Relaxed structures from a DFT study of the aqueous cleavage of the Si-Si bond of SiH(OSiH3)2-SiH3 (a cluster model of silicon's native oxide) by NH2O⁻; 3 further explicit waters

They can include metastable forms and fragments. Learned potentials proposed many of the starting structures.

The reactants' complex (18 H, 1 N, 6 O and 4 Si atoms, charge -1, singlet), relaxed in B3LYP-D4 in a continuum of water:
29
pbc="F F F"
Si -0.419 0.361 2.626
O -1.26 -0.749 1.743
Si -1.195 -1.831 0.514
O -1.643 -1.084 -0.884
Si -1.39 -0.953 -2.508
Si 0.918 -2.837 0.313
O 1.043 0.162 0.006
N 2.361 0.579 0.355
O -2.639 1.794 -0.293
O 1.973 3.374 0.047
O -0.164 2.192 -1.018
H 0.971 -0.085 2.876
H -1.117 0.452 3.933
H -0.436 1.697 1.997
H -2.26 -2.821 0.812
H -1.832 -2.203 -3.175
H -2.195 0.183 -3.008
H 0.043 -0.73 -2.804
H 0.795 -4.306 0.545
H 1.476 -2.655 -1.052
H 1.882 -2.315 1.314
H 3.001 0.033 -0.231
H 2.512 0.243 1.311
H -2.692 0.826 -0.271
H -1.681 1.967 -0.588
H 1.12 3.093 -0.398
H 2.348 2.482 0.244
H -0.102 2.152 -1.983
H 0.58 0.977 -0.422

The products' complex (18 H, 1 N, 6 O and 4 Si atoms, charge -1, singlet), relaxed in B3LYP-D4 in a continuum of water:
29
pbc="F F F"
Si -1.287 -3.532 0.047
O -0.857 -1.972 -0.108
Si 0.129 -0.853 0.861
O 1.205 -0.637 -0.414
Si 1.233 -1.304 -1.915
Si -0.868 2.039 -2.574
O 1.183 0.276 1.795
N 0.822 0.501 3.156
O -0.825 2.98 0.892
O -1.167 0.226 1.023
O 1.978 2.582 0.785
H -1.784 -4.032 -1.261
H -0.147 -4.392 0.468
H -2.374 -3.714 1.051
H 0.328 -1.881 1.928
H 0.051 -0.94 -2.734
H 1.356 -2.783 -1.876
H 2.439 -0.76 -2.591
H 0.5 1.923 -2.019
H -1.796 1.151 -1.838
H -0.848 1.647 -4.006
H 0.824 -0.419 3.615
H -0.16 0.801 3.158
H 0.153 3.018 0.832
H -1.001 2.013 0.936
H -1.331 3.445 -2.47
H -1.976 -0.101 0.606
H 1.732 1.69 1.173
H 2.485 3.029 1.479

An intermediate (18 H, 1 N, 6 O and 4 Si atoms, charge -1, singlet), relaxed in B3LYP-D4 in a continuum of water:
29
pbc="F F F"
Si 1.735 -2.093 -1.077
O 0.518 -1.112 -0.545
Si 0.544 0.58 -0.322
O 2.328 0.613 -0.457
Si 3.467 1.381 -1.324
Si 0.811 1.458 1.849
O -1.263 0.615 -0.089
N -2.058 0.188 -1.197
O -2.677 -0.231 2.02
O -4.612 0.217 -0.115
O -1.201 -2.513 1.22
H 2.819 -2.256 -0.079
H 1.11 -3.422 -1.301
H 2.311 -1.628 -2.362
H 0.375 1.351 -1.595
H 2.976 1.751 -2.681
H 4.655 0.501 -1.484
H 3.915 2.633 -0.652
H 1.673 0.548 2.661
H -0.415 1.71 2.662
H 1.54 2.759 1.78
H -1.825 0.804 -1.985
H -4.316 0.1 0.805
H -2.12 0.169 1.294
H -2.427 0.242 2.827
H -1.722 -0.745 -1.463
H -3.743 0.212 -0.609
H -0.638 -2.014 0.592
H -1.76 -1.819 1.626

An intermediate (18 H, 1 N, 6 O and 4 Si atoms, charge -1, singlet), relaxed in B3LYP-D4 in a continuum of water:
29
pbc="F F F"
Si 1.484 -2.676 -2.222
O 1.844 -1.22 -1.536
Si 1.726 -0.142 -0.337
O 0.662 1.03 -0.673
Si -0.415 1.779 -1.669
Si -2.314 -1.573 -0.981
O 1.233 -1.018 0.985
N 1.067 -0.225 2.179
O -1.316 2.704 1.833
O -1.889 -0.046 1.942
O 1.471 2.551 2.349
H 0.824 -2.451 -3.526
H 0.616 -3.472 -1.328
H 2.762 -3.398 -2.439
H 3.03 0.478 -0.074
H -1.799 1.514 -1.228
H -0.224 1.304 -3.06
H -0.144 3.236 -1.607
H -3.458 -1.089 -1.876
H -1.19 -1.261 -1.965
H -2.441 -3.058 -1.328
H 1.521 -0.774 2.914
H 0.053 -0.252 2.36
H -0.347 2.721 1.983
H -1.544 1.749 1.834
H -2.056 -0.554 1.083
H -2.632 -0.284 2.517
H 2.029 2.866 1.622
H 1.448 1.561 2.249

An intermediate (18 H, 1 N, 6 O and 4 Si atoms, charge -1, singlet), relaxed in B3LYP-D4 in a continuum of water:
29
pbc="F F F"
Si -1.653 1.762 -3.029
O -0.36 0.821 -2.693
Si 0.088 -0.056 -1.247
O -1.021 0.737 -0.28
Si -1.846 0.868 1.121
Si -0.57 -2.1 -2.231
O 1.194 -0.287 1.476
N 0.708 -1.095 0.43
O 0.379 -1.256 3.783
O 3.732 -0.916 1.842
O 1.747 2.294 1.235
H -1.629 3.05 -2.286
H -2.942 1.084 -2.727
H -1.632 2.075 -4.483
H 1.494 0.416 -1.266
H -1.231 1.888 2.004
H -1.915 -0.429 1.841
H -3.231 1.297 0.799
H 0.198 -2.359 -3.483
H -2.007 -2.005 -2.622
H -0.432 -3.32 -1.383
H 1.457 -1.742 0.145
H -0.032 -1.7 0.812
H -0.584 -1.161 3.777
H 0.676 -0.872 2.902
H 2.772 -0.655 1.7
H 4.22 -0.448 1.149
H 1.478 1.328 1.255
H 0.941 2.78 1.459

A reactant or product on its own (9 H, 1 N, 3 O and 3 Si atoms, singlet), relaxed in B3LYP-D4 in a continuum of water:
16
pbc="F F F"
N 1.332 1.323 0.079
O 0.263 1.768 0.955
Si -0.963 0.648 0.927
O -0.426 -0.794 1.451
Si 0.778 -1.919 1.341
O -1.559 0.499 -0.578
Si -1.18 0.228 -2.163
H 2.165 1.316 0.676
H 1.461 2.098 -0.579
H -1.995 1.161 1.828
H 0.987 -2.307 -0.073
H 0.353 -3.098 2.129
H 2.035 -1.369 1.902
H -0.298 -0.956 -2.281
H -2.45 -0.016 -2.885
H -0.503 1.418 -2.729
